DFT results

r2SCAN ΔSCF on r2SCAN+rVV10 geometries gives a surface Cu atom (bonded to 9 Cu, and to Cl of the adsorbate; level with the adsorbate-free surface's top heavy atom; one of 4 alike) beside reacted SiMeCl3 (split into CH3Cl2Si (on Cu) and Cl (on Cu)) on pristine Cu(111) (coverage = 1.14/nm2) (remark: its lab check passed, but had no case like this; other products may be lower) a Cu 2p3/2 binding energy (referenced to the Fermi level, calibrated to one measured line) of 932.59 eV, a copper 2p3/2 core-electron binding energy shift (ΔCEBE) from the same level in the substrate of -0.21 eV, an initial-state part of BE(Cu 2p3/2) − BE(substrate Cu 2p3/2) of -0.35 eV and a relaxation contribution to the Cu 2p3/2 chemical shift with respect to the substrate peak of 0.14 eV.